Computed values

Calculations on GaPt₂Hf in P6₃/mmc, hexagonal (under biaxial strain of -0.75% in the (112̄0) plane) with DFT-r2SCAN yield a lattice constant a of 4.255 Å, a c-axis lattice parameter of 8.542 Å, a crystal density of 15.71 g/cc, an average nearest-neighbor distance of 2.626 Å, a d_min(Hf–first shell) of 2.820 Å and a d_max from Hf to its first coordination shell of 3.273 Å.
Calculations on TaCrIr10 in C2/m with DFT-r2SCAN yield a net spin moment of 0.09 Bohr magnetons per atom.
Calculations on SnCdCu₂STe₃ in Cm, monoclinic (under an applied pressure of 1 GPa) with MACE-MPA-0 (machine-learned potential) (remark: without LO-TO splitting) yield a top zone-centre optical mode of 275 cm⁻¹.
Calculations on Al₃ZnY₄ in P4/mmm, tetragonal with DFT-PBEsol yield a lowest optical phonon frequency at Γ (imaginary shown as negative) of 59.42 cm⁻¹, a phonon-induced electrical resistivity parallel to the basal plane at 300 K of 24.47 μΩ-cm, a phonon-limited resistivity along the c axis at 300 K of 26.25 μΩ-cm, an electron-phonon mass enhancement parameter λ of 0.227 and a mean free path of electrons at 300 K of 8.952 nm.